Computed values

Ta in P6_3/mmc, (0001) slab, 13.7 Å film by MS0 => electron work function 3.24 eV [experiment: Ta (phase not stated): work function 4.25 eV (capacitor top electrode material)]
Hg2Mg3SeTe4 in Cm by HSE => calculated bandgap energy 1.15 eV
CoPd3Ni3 in R3m, (11-20) surface, 6.5 Å film by GGA-PBEsol => average nearest-neighbour interatomic distance 2.425 Å, film thickness (nucleus to nucleus) 5.440 Å, shortest nearest-neighbor distance 2.275 Å
Ti2WB2, (100) film, about 9 Å thick (on the ordered crystal's own axes), with Zr for the outermost Ti by GGA-PBEsol => electronic density of states near the Fermi level (within about 0.2 eV) 0.626 states/eV per atom
Rh5Ge7 in I4mm, neutral germanium antisite on the rhodium site (Ge_Rh) (5-fold site), 36-atom cell by HSE => electronic density of states near the Fermi level (within about 0.4 eV) 0.278 states/eV per atom
NiCuAl3 in R3m, neutral Cu-on-Ni antisite, 35-atom cell by HSE => electronic density of states near the Fermi level (within about 0.4 eV) 0.267 states/eV per atom
Co3Si in Fm-3m, neutral Si vacancy, 32-atom cell, Co-rich by HSE (remark: doubtful: it includes the strain energy of another functional's geometry) => defect formation energy 0.16 eV
Ni14MoGe in P4/mmm, platinum atom occupying a nickel lattice site (Pt_Ni) (site 4 of 5), 1 in 28 by GGA-PBEsol => lattice parameter a 5.024 Å, c-axis length 6.963 Å, average distance from the impurity site to the 12 nearest atoms 2.560 Å, volume change per atom 1.804 %
Zn2AuZr in Fm-3m, (110) slab, 4.5 Å film by TM (remark: doubtful: it includes the strain energy of another functional's geometry) => surface energy γ 1.51 J m-2
AuRuNb6 in Pm-3, neutral gold antisite on the ruthenium site (Au_Ru), 32-atom cell by r²SCAN => mean radial displacement of the defect's first coordination shell (positive outward) 0.046 Å, largest atomic shift in the host crystal 0.048 Å
RuMnCrAs in F-43m, (110) slab, 8.3 Å film by BEEF-vdW => calculated bandgap energy 0.00 eV
RhLa2, (11-20)-oriented slab, about 8 Å thick by HSE => electronic density of states near the Fermi level (within about 0.2 eV) 0.883 states/eV per atom
Ag5In3 in P3m1, neutral Ag vacancy (site 2 of 5), 32-atom cell by r²SCAN => electronic density of states near the Fermi level (within about 0.4 eV) 0.325 states/eV per atom
Ga4P3As in Cmc2_1, neutral arsenic vacancy (V_As), 32-atom cell by GGA-PBEsol (remark: doubtful: the moment doesn't fit the electron count, so bands are partly filled on this k-mesh) => calculated widest band gap in the vicinity of the Fermi level 0.320 eV, calculated energy gap between occupied and unoccupied states 0.000 eV [experiment: GaP0.75As0.25 (alloy, F-43m): band gap 2.12 eV (300 K, indirect, single-crystal epitaxial film, optical measurement)]
Nb3Si2 in P4/mbm, (101) slab, 10.8 Å film by mBEEF => electronic density of states near the Fermi level (within about 0.2 eV) 0.547 states/eV per atom
PdNaKS2 in Cmc2_1, (010) slab, 22.0 Å film by HSE => ionization potential (IP) 4.26 eV
Mo11W in Immm, neutral tungsten antisite on the molybdenum site (W_Mo) (site 2 of 5), 24-atom cell, Mo-rich by mBEEF (remark: doubtful: it includes the strain energy of another functional's geometry) => defect formation energy 0.00 eV
InAl3O6 in C2/m by SevenNet-0 (machine-learned potential) => cell volume per atom 10.2 Å3/atom
GaKSe2 in C2/c, (001) slab, 16.1 Å film by r²SCAN => surface energy γ 0.34 J m-2
NbYAsO in P4/nmm, (100) slab, 5.9 Å film by GGA-PBEsol => surface energy γ 1.73 J m-2
La4Co2Zn2Cd in P2/m by r²SCAN => cell volume per atom 24.1 Å3/atom
Pb3MgS3Se in Cm, (010) slab, 8.2 Å film by GGA-PBEsol => electron affinity 3.43 eV
MoB3 in R-3m by LDA => electronic density of states near the Fermi level (within about 0.4 eV) 0.118 states/eV per atom
MgLa2Zn4In3 in C222, Ge substituting for In (4-fold site), 1 in 9 by SG4 (remark: doubtful: it includes the strain energy of another functional's geometry) => substitutional energy -0.12 eV